Computed values

the gas-phase protolysis TiFI3 + HF → TiF2I2 + HI
functional: transition-state theory with Eckart tunneling on PW6B95-D3(BJ)//ωB97X-D3(BJ)
remark: the same calculation in ωB97M-V missed its lab check on rates
log10 of the rate constant in cm³ molecule⁻¹ s⁻¹ (100 °C, high-pressure limit): -17.6
log10 of the rate constant in cm³ molecule⁻¹ s⁻¹ (200 °C, high-pressure limit): -16.5
log10 of the rate constant in cm³ molecule⁻¹ s⁻¹ (300 °C, high-pressure limit): -15.8
log10 of the rate constant in cm³ molecule⁻¹ s⁻¹ (400 °C, high-pressure limit): -15.2

amorphous In-Ga-Zn oxide (In:Ga:Zn = 4:1:1), Ga atom (bonded to 4 O; 3.26 Å from the defect) at an O vacancy (charge 0; the missing O was bonded to 2 In, 1 Ga and 1 Zn; nearest metals Zn at 1.7 Å, Ga at 1.7 Å, In at 2.4 Å, In at 2.4 Å and Ga at 3.3 Å)
functional: LAK on r2SCAN geometries
remark: such values missed their lab check; a learned potential made the glass
quadrupole coupling C_Q of ⁷¹Ga: 16.2 MHz

Al(CH3CH(CH2)CH3)3* -> Al(CH3CH(CH2)CH3)2* + CH3CH(CH2)CH3* on Al/Ni-terminated NiAl(110) with 7.3×10¹⁴ CO cm⁻² preadsorbed, 1.64 nm² surface supercell
functional: optB88-vdW//rev-vdW-DF2
remark: the same calculation in rev-vdW-DF2 missed its lab check on clean surfaces' barriers; it may split as it lands; the barrier may be far too high, as the top wasn't joined to the reactant; no saddle, as the path falls straight to the products
energy of the proposed path's top above the adsorbed reactant: 0.73 eV

a-InGaZnO (In:Ga:Zn = 5:1:6), Zn atom (bonded to 4 O; 3.59 Å from the defect) at an O vacancy holding one H (charge +1; as H on metal; the missing O was bonded to 2 In and 2 Zn; nearest metals Zn at 1.7 Å, In at 2.0 Å, In at 2.6 Å, Zn at 2.8 Å and Zn at 3.0 Å)
functional: LAK on r2SCAN geometries
remark: such values missed their lab check; a learned potential made the glass
quadrupole coupling C_Q of ⁶⁷Zn: 17.4 MHz

a-InZnO (In:Zn = 1:5), O atom (bonded to 4 Zn at 1.92 to 2.00 Å), quenched sample no. 5, free of defects
functional: LAK on r2SCAN geometries
remark: such values missed their lab check; a learned potential made the glass
quadrupole coupling C_Q of ¹⁷O: -1.50 MHz

As at the hcp Ru Σ7 (21-30)[0001] symmetric tilt GB, 1 solute atom per 0.61 nm²
functional: r²SCAN
remark: this method missed its lab check
segregation energy from a substitutional site in bulk Ru (negative if bound) (most stable site): -1.64 eV

Ti2AlN (titanium aluminum nitride) (P6_3/mmc, No. 194), In_Ti center
functional: r²SCAN
Bader charge of In: -0.32 e
magnetic moment of In: 0 μB
relaxation volume: 7.0 Å³
shortest In-N distance: 2.51 Å
shortest In-Al distance: 2.69 Å
shortest In-Ti distance: 3.02 Å

dissociation of Al(acac)(CH3)2* into Al(CH3)2* and acac* (acac = acetylacetonate) at Ni(111), acac: acetylacetonate
functional: rev-vdW-DF2
remark: DFT didn't follow the whole path
Al-O distance in the transition state (breaking bond): 2.65 Å
magnitude of the transition state's imaginary frequency (rigid slab): 92 cm-1
net Bader charge on the adsorbate in the transition state: -0.16 e
zero-point correction to the forward barrier: -0.04 eV

pristine monoclinic HfO2(-111), ligand transfer O* + SiF4 → O-SiF3* + F*, which hands F to a top Hf atom (originally bonded to 6 O), surface unit cell of 1.31 nm²
functional: rev-vdW-DF2//r2SCAN+rVV10
remark: not checked against measurements; a higher saddle may lie on the way; the saddle covers only a later part of the step; the saddle covers only part of the step
reverse barrier: 0.12 eV

wurtzite GaN (P63mc), Hg on Ga's site, charge 0, spin 1/2, about Cs symmetry, nucleus: Ga with 4 N at 1.92 to 1.95 Å, 4.79 Å from the atom with the most spin, mean of 2 alike
functional: DD-PBE0 on HSE06 geometries
remark: the isotropic part lacks core polarization
isotropic ⁶⁹Ga hyperfine coupling a: -9.95 MHz
axial ⁶⁹Ga hyperfine coupling b (A∥ = a + 2b): 0.81 MHz

a-InZnO (In:Zn = 5:1), O atom (bonded to 3 In; 3.00 Å from the defect) at an O vacancy (charge +2; the missing O was bonded to 4 In; nearest metals In at 2.4 Å, In at 2.4 Å, In at 2.5 Å, In at 2.6 Å and Zn at 3.7 Å)
functional: r²SCAN
remark: not checked against measurements; a learned potential made the glass; without the cell's charged background, about 0.2 eV higher per unit of positive charge; with the core hole its sign may differ
initial-state O 1s binding-energy shift (relative to its element's mean in the defect-free film): -0.38 eV
initial-state O 1s binding-energy shift (relative to the same atom without the defect): 0.17 eV

amorphous In-Ga-Zn oxide (In:Ga:Zn = 3:1:1), In atom (bonded to 6 O at 2.03 to 2.45 Å), defect-free, quenched sample 8
functional: LAK on r2SCAN geometries
remark: such values missed their lab check, which had only other elements; a learned potential made the glass
quadrupole coupling C_Q of ¹¹⁵In: 185 MHz

amorphous In-Ga oxide (In:Ga = 1:1), 13 O atoms (those within 4 Å of the defect) at interstitial H (charge -1; as H on metal; nearest metals In at 1.8 Å, In at 2.1 Å, In at 3.1 Å, Ga at 3.3 Å and Ga at 3.3 Å)
functional: r²SCAN
remark: not checked against measurements; a learned potential made the glass; usually not the lowest form at this charge; includes a lasting rearrangement of the glass; without the cell's charged background, about 0.2 eV higher per unit of positive charge
mean initial-state O 1s binding-energy shift (relative to the same atoms without the defect): 0.03 eV

aqueous SiH2(NH2)-SiH3, before any attack on the bond shown by the dash
functional: B3LYP-D4/C-PCM
Si-Si distance (bond to the leaving group): 2.358 Å

gas-phase protonolysis Si(CH3)3(N(CH3)2) + HBr → SiBr(CH3)3 + HN(CH3)2
functional: transition-state theory with Eckart tunneling on PBE0-D3(BJ)//ωB97X-D3(BJ)
remark: the same calculation in ωB97M-V missed its lab check on rates; overstated, as the saddle lies below the reactants
log10 of the rate constant in cm³ molecule⁻¹ s⁻¹ (100 °C, high-pressure limit): -15.0
log10 of the rate constant in cm³ molecule⁻¹ s⁻¹ (200 °C, high-pressure limit): -14.9
log10 of the rate constant in cm³ molecule⁻¹ s⁻¹ (300 °C, high-pressure limit): -14.8
log10 of the rate constant in cm³ molecule⁻¹ s⁻¹ (400 °C, high-pressure limit): -14.7

Si(100)-(2×1) surface made up of H–Si–Si–OH dimers with all OH groups on one side of the row, band of the Si-O stretch of O bonded to Hf and Si (mixed with the symmetric Hf-O stretch of O bonded to Hf and Si; the higher in wavenumber of 2 such; one mode per cell) at the reacting site after the step O-H* + O-HfCl3* → (O)2HfCl2* + HCl (earlier: HfCl4 binds at O-H and loses Cl as HCl), 1.2 nm² supercell
functional: rev-vdW-DF2
remark: the product may have lower forms
mean length of the stretching bonds: 1.687 Å

platinum dialuminide (Fm-3m, No. 225), C1 (fluorite) structure, fully relaxed tensile deformation in the [221] direction
functional: r²SCAN
remark: past the first instability in r2SCAN
shortest Pt-Al distance (among the unstrained crystal's neighbours, at the highest stress): 2.52 Å
longest Pt-Al distance (among the unstrained crystal's neighbours, at the highest stress): 3.20 Å
shortest Al-Al distance (among the unstrained crystal's neighbours, at the highest stress): 2.82 Å
longest Al-Al distance (among the unstrained crystal's neighbours, at the highest stress): 3.49 Å

a-GaZnO (Ga:Zn = 1:2), O atom (bonded to 1 Ga and 2 Zn; to 2 Ga and 2 Zn without the defect; 2.23 Å from the defect) at an O vacancy (charge 0; the missing O was bonded to 1 Ga and 3 Zn; nearest metals Ga at 1.4 Å, Zn at 2.0 Å, Zn at 2.4 Å, Zn at 2.5 Å and Ga at 3.4 Å)
functional: LAK on r2SCAN geometries
remark: such values missed their lab check; a learned potential made the glass; includes a lasting rearrangement of the glass
quadrupole coupling C_Q of ¹⁷O: 5.01 MHz

a-InGaZnO (In:Ga:Zn = 1:2:1), O atom (of a hydroxyl; neighbours Ga at 1.88 Å (which has 4 O), Zn at 2.07 Å (4 O); H at 0.969 Å; 0.97 Å from the defect) at interstitial H (charge -1; as a hydroxyl; nearest metals Ga at 2.4 Å, Zn at 2.6 Å, In at 3.0 Å, Ga at 3.1 Å and Ga at 3.5 Å)
functional: r²SCAN
remark: such values missed their lab check; a learned potential made the glass; it may ionize in a larger cell; metals trap two of the electrons, and in HSE06 such forms are almost never as stable as charge +1; the sign means little, as η is near 1
quadrupole coupling C_Q of ¹⁷O: -6.81 MHz
field-gradient asymmetry η: 0.87

zircon (ZrSiO4), N_O-La_Zr pair, charge 0, spin 1, about Cs symmetry, nucleus: O with 1 Si at 1.61 Å, 1 Zr at 2.16 Å and 1 La at 2.34 Å, 2.76 Å from the atom with the most spin
functional: HSE
remark: the ground state is unsure
isotropic ¹⁷O hyperfine coupling a: -1.12 MHz
axial ¹⁷O hyperfine coupling b (A∥ = a + 2b): -1.06 MHz
quadrupole coupling eQVzz/h of ¹⁷O: -2.99 MHz
field-gradient asymmetry η: 0.46
net spin on the atom (in its Voronoi cell): 0.013 electrons
net p spin on the atom (in its PAW sphere): 0.011 electrons

amorphous In-Zn oxide (In:Zn = 1:1), O atom (bonded to 3 In and 1 Zn; 3.99 Å from the defect) at interstitial H (charge -1; as a hydroxyl; nearest metals Zn at 2.6 Å, Zn at 2.6 Å, In at 2.7 Å, In at 2.7 Å and Zn at 3.0 Å)
functional: r²SCAN
remark: not checked against measurements; a learned potential made the glass; it may ionize in a larger cell; metals trap two of the electrons, and in HSE06 such forms are almost never as stable as charge +1; includes a lasting rearrangement of the glass; without the cell's charged background, about 0.2 eV higher per unit of positive charge; with the core hole its sign may differ
initial-state O 1s binding-energy shift (relative to its element's mean in the defect-free film): 0.46 eV
initial-state O 1s binding-energy shift (relative to the same atom without the defect): 0.03 eV

Si4O5N2/Si(001) stack, Si atom (bonded to 1 N at 1.74 Å and 3 Si at 2.34 to 2.51 Å; bonded to the added N; 1.1 Å into the Si from the interface) at an O vacancy with added NH (charge 0; 0.2 Å into the amorphous Si4O5N2 from the interface) in a stack
functional: r2SCAN ΔSCF on HSE06 geometries
remark: atoms' shifts narrowly missed their lab check; one small model of the interface; the frozen core made Si's shifts 12% too large in test molecules
core-level Si 2p binding-energy shift (relative to the same atom without the defect): -0.42 eV

clean Si0.5Ge0.5(001)-2×1, gain peak (mostly the symmetric B-H stretch of BH2 bonded to Si) in the infrared difference spectrum (after less before, reacting groups only, field normal to the surface, 20 cm-1 line width) of the step BH3(g) → BH2* + H* (at the two atoms of one dimer (bare Si and bare Si)), 2.5 nm² cell
functional: r2SCAN+rVV10
remark: not checked against measurements; the product may have lower forms
infrared intensity gained (per cell, as that of one line of the same height): 27 km/mol

thermal ALD of NiSi on Ni/Si-terminated NiSi(010) (axes b < a < c) from Ni(tmeda)Cl2, then SiCl4, then H2, doses: 10 Pa for 2 s then 100 Pa for 10 s then 100 Pa for 10 s, with 5 s purges, tmeda: tetramethylethylenediamine
functional: a mean-field microkinetic model on r2SCAN+rVV10//rev-vdW-DF2 (worse than guessing on published processes)
remark: this model missed its lab check; growth from the precursor alone may be false; the model has no sink for the precursor's carbon, so any that stays limits growth; the precursor may be bound too weakly, as this method favours another spin; saturation is unsure, as dense layers rebuild the surface; no growth of NiSi; that may be false, as this functional puts deposition too far uphill
net Ni growth per cycle (100 °C): 0.00 atoms/nm²
net Si growth per cycle (100 °C): 0.00 atoms/nm²
net Ni growth per cycle (200 °C): 0.031 atoms/nm²
net Si growth per cycle (200 °C): 0.011 atoms/nm²

monoclinic ZrO2 (P21/c), Cl on O's site next to Ga on Zr's site, charge +1, spin 1/2, on the O site with 3 Zr at a mean 2.09 Å, about C1 symmetry, nucleus: Zr with 7 O at 2.05 to 2.30 Å, 2.05 Å from the atom with the most spin
functional: r2SCAN on HSE06 geometries
remark: this charge is never the stable one; the isotropic part lacks core polarization; in a test radical the isotropic part was over 25% off the all-electron value
axial ⁹¹Zr hyperfine coupling b (A∥ = a + 2b): -0.63 MHz

atomic H on TaSi2(10-12), Si termination, precovered by 7.9 Si per nm², 1.53 nm² surface supercell
functional: rev-vdW-DF2
remark: this method missed its lab check on clean surfaces
formation energy (against H2(g)): -0.08 eV
change in adsorption energy from the clean surface (positive if weaker): 0.27 eV

a-InZnO (In:Zn = 1:2), O atom (bonded to 2 In and 1 Zn; to 3 In and 1 Zn without the defect; 3.14 Å from the defect) at an O vacancy holding one H (charge -1; as H on metal; the missing O was bonded to 3 Zn; nearest metals Zn at 1.7 Å, Zn at 1.7 Å, Zn at 2.8 Å, Zn at 3.1 Å and In at 3.1 Å)
functional: r²SCAN
remark: such values missed their lab check; a learned potential made the glass; it may ionize in a larger cell; metals trap two of the electrons, and in HSE06 such forms are almost never as stable as charge +1; includes a lasting rearrangement of the glass
quadrupole coupling C_Q of ¹⁷O: 4.25 MHz
field-gradient asymmetry η: 0.33

SiO2(101) (α-cristobalite, single SiOH: 4.9 nm⁻²), F atom (bonded to P; one of 5 alike) of intact adsorbed PF5, adsorbed at an areal density of 0.61/nm²
functional: r2SCAN ΔSCF on r2SCAN+rVV10 geometries
remark: not checked against measurements; at best metastable, as a reacted form is lower
core-level F 1s binding-energy shift (relative to F bonded to P in gaseous PF5, a mean over 5 such atoms): -1.74 eV
initial-state part of the F 1s shift (relative to F bonded to P in gaseous PF5, a mean over 5 such atoms): -1.13 eV
final-state (screening) part of the F 1s shift (relative to F bonded to P in gaseous PF5, a mean over 5 such atoms): -0.61 eV

Al2Ca intermetallic (Fd-3m, No. 227), V_Al-N_i pair, in a hole beside the vacant site
functional: r2SCAN + defect scattering theory
remark: not checked against measurements; another form may be the real one; another form has nearly the same energy
residual resistivity in the dilute limit: 27.7 μΩ cm per at.%

parallel bilayer of H-WTe2 on GaS in AbbA AbA stacking, bottom-up stacking notation, uppercase anions, strained into a commensurate 1×1 cell
functional: HSE06-D3(BJ) on r2SCAN+rVV10 geometries
remark: not checked against measurements; sensitive to the layer spacing, which this method didn't relax
energy relative to AbbA BcB stacking: 111.47 meV per unit cell

Ge-doped cubic SrTiO3 (Pm-3m) with 12.5% of the Ti sites substituted (2.1×10²¹ cm⁻³), without spin-orbit coupling, periodic arrangement of neutral dopant atoms, undoped bulk r2SCAN cell dimensions
functional: TASK on r2SCAN geometries
remark: not checked against measurements
dopant scattering potential for electrons (rms matrix element times cell volume, between states 0.80 Å⁻¹ apart and 0.09 eV from the band edge): 86 eV Å³

reaction Rh(CH2CHCH2)(CO)2* → Rh(CH2CHCH2)(CO)* + CO* on Si-terminated MnP-type RhSi(011) (axes b < a < c) precovered with 7.6 CH3 per nm², 1.58 nm² surface supercell
functional: harmonic transition-state theory on RPBE//rev-vdW-DF2
remark: the barrier may be far too high, as the path may not begin at the reactant's lowest pose; the layer rearranges into a higher form than its reference, and a lower one may exist; the search may have missed a lower arrangement of the layer; may be too fast, as any rise to the separated fragments isn't counted
log10 of the reaction probability per collision from the gas (300 °C, if the layer doesn't block it): -37.4